Simulation summary

At the BEEF-vdW level, Ni$_2$Al$_2$Co$_2$TaTi (Cm, monoclinic) (remark: doubtful: it includes the strain energy of another functional's geometry) shows an E$_{mix}$ (ref. TiTaCo$_2$Al$_4$ and TiTaCo$_2$Ni$_4$, both Pmm2) of -16.65 meV per atom.